compound & symmetry & case & method & remark & result \\
\hline
CGaTa2 & R3m & - & LAK & - & density of states N(E) averaged over approximately E_F ± 0.2 eV 0.312 states/eV per atom; avg. Fermi velocity v_F 6.008 10⁵ m/s \\
BaInRh2 & R-3m & - & MS-PBEl & - & density of states N(E) averaged over approximately E_F ± 0.2 eV 0.738 states/eV per atom; avg. Fermi velocity v_F 3.683 10⁵ m/s \\
Mo3Nb3Pt2 & R32 & - & LAK & doubtful: the average over energy may be far from the value at the Fermi level itself, and can even change the other way & density of states N(E) averaged over approximately E_F ± 0.2 eV 0.995 states/eV per atom \\
OZr2 & P-3m1 & - & N12 & - & density of states N(E) averaged over approximately E_F ± 0.2 eV 0.336 states/eV per atom; avg. Fermi velocity v_F 4.790 10⁵ m/s \\
SeV2 & P4/nmm & on the lattice of V2Te & vdW-DF3-opt1 & - & density of states N(E) averaged over approximately E_F ± 0.2 eV 0.863 states/eV per atom \\
Ir2PtTi3 & P4/mmm & +2.4% biaxial strain in the (001) plane & AM05 & - & density of states N(E) averaged over approximately E_F ± 0.2 eV 1.093 states/eV per atom; energy difference ΔE with respect to the unstrained lattice 16.22 meV atom⁻¹; mean biaxial stress (tension positive) 5.863 GPa \\
AuCuSn & F-43m & - & DFT-r2SCAN & - & density of states N(E) averaged over approximately E_F ± 0.2 eV 0.360 states/eV per atom; avg. Fermi velocity v_F 11.52 10⁵ m/s; direction-averaged Drude plasma frequency 7.913 eV; ρ_0λ averaged over transport directions 9.133 10⁻¹⁶ Ω m² \\
TaW2Mo5 & I4/mmm & - & optB88-vdW & - & density of states N(E) averaged over approximately E_F ± 0.2 eV 0.516 states/eV per atom \\